Computed values

zinc-blende GaSb (space group F$\bar{4}$3m, #216), S$_{\mathrm{Sb}}$, q = +1 by r²SCAN → displacement of S from the lattice site 0.00 Å
amorphous Ga-Zn oxide (Ga:Zn = 1:5), Zn atom (bonded to 4 O; 2.68 Å from the defect) at interstitial H (charge -1; as a hydroxyl; nearest metals Zn at 2.4 Å, Ga at 2.4 Å, Zn at 2.5 Å, Zn at 2.7 Å and Zn at 2.7 Å) by r²SCAN (remark: such values missed their lab check; a learned potential made the glass; metals trap two of the electrons, and in HSE06 such forms are almost never as stable as charge +1; includes a lasting rearrangement of the glass) → quadrupole coupling C_Q of ⁶⁷Zn 43.6 MHz, field-gradient asymmetry η 0.08